Computed values

| crystal | functional | shortest adsorbate-surface Rh-Rh bond length [Å] | shortest C–Rh bond length between adsorbate and surface [Å] | shortest H–Rh bond length between adsorbate and surface [Å] | r_max(Rh–C), adsorbate-internal bonds [Å] | longest carbon-carbon bond length in the adsorbate [Å] | C–H bond distance in the adsorbate [Å] |
|---|---|---|---|---|---|---|---|
| Rh–(cyclic CCH2CH2CHCHCH2CH2CH) fragment on the Rh(100) surface | rev-vdW-DF2 | 2.52 | 2.05 | 1.83 | 2.19 | 1.56 | 1.20 |